First-principles data

HSE06 gives MoCs₂Br₂Cl₄ [I4/mmm] a magnitude of the largest Mo magnetic moment within atomic spheres of 1.39 μB. r2SCAN gives CaCuAsO4 [Imma] an electron mass parallel to the c-axis of 0.51 m0, a me* along a of 0.79 m0 and an electron effective mass along the b axis of 1.3 m0. r²SCAN+rVV10 gives ordered Cs₀.₅K₀.₅I [R3̄m] an effective mass of conduction electrons within the a–b plane of 0.36 m0 and an electron mass parallel to the c-axis of 0.35 m0. HSE06 predicts that InCs₄Cl₅ [I4] has a computed direct gap Eg^dir of 4.43 eV and a computed band-gap energy (incl. SOC) of 4.35 eV. r2SCAN gives Ti5BSb3 [P63/mcm] a ρ × λ (worst axis) of 34.5 ×10⁻¹⁶ Ω m². r2SCAN gives Mg3TiPd4 [P4/mmm] a spectral reflectance R(λ) at 450 nm of 50 %, a spectral reflectance R(λ) at 550 nm of 58 %, a spectral reflectance R(λ) at 633 nm of 63 % and a spectral reflectance R(λ) at 650 nm of 64 %. r2SCAN gives TaNbMn2 [P4/mmm] a density of states at the Fermi level of 0.27 per eV per atom. r2SCAN gives Cu5Au7Sn [Imm2] a principal component of the electric field gradient at the tin site of -6.88 ×10²¹ V/m² and a Sn-site field-gradient asymmetry parameter of 0.82. r2SCAN gives Ni3Cu7 [C2/m] a bulk modulus B of 183 GPa. r2SCAN gives RuAlSr₂O₆ [Fm3̄m] a me* (DOS) of 1.9 m0, an effective density of states at the conduction band edge at 300 K of 6.7e+19 cm^-3, an energy distance to the next-lowest conduction band with the same spin orientation of 0.57 eV, a valence-band hole effective mass of 1.9 m0, a density-of-states mass md* for holes of 3.0 m0 and a Nv at 300 K of 1.3e+20 cm^-3. r2SCAN gives Ba2LaNbO6 [I4/m] an average atomic basin volume of barium from Bader analysis of 23.8 Å³, an average atomic basin volume of lanthanum from Bader analysis of 17.7 Å³, an average atomic basin volume of niobium from Bader analysis of 8.9 Å³ and an average atomic basin volume of oxygen from Bader analysis of 14.6 Å³. r2SCAN gives Zr4Cu3 [I4/mmm] a bulk modulus B of 117 GPa. r2SCAN gives ScNa₃Cl₆ [P2₁/c] a C11 of 36.9 GPa, a C12 of 18.9 GPa, a C13 of 13.3 GPa, a C22 of 51.5 GPa, a C23 of 15.0 GPa and a C33 of 42.4 GPa. r2SCAN gives Au₂Ba [I4₁/amd] a principal component of the electric field gradient at the barium site of 4.30 ×10²¹ V/m², a Ba-site field-gradient asymmetry parameter of 0.00, a magnitude of the Ba quadrupole coupling constant of 24.6 MHz and a position of the highest-frequency peak in the barium NQR spectrum of 12.3 MHz. r²SCAN+U predicts that Fe₂GdBa₃O₉ [P3m1] has a me* of 3.50 m0. r²SCAN+rVV10 gives C₁₂H₁₁N₃O₂ [P1̄] an electron effective mass at 8° from the b axis of 4.3 m0, an effective mass of electrons at an angle of 23° to [101] of 6.4 m0 and an effective mass of electrons at an angle of 8° to [101̄] of 23 m0.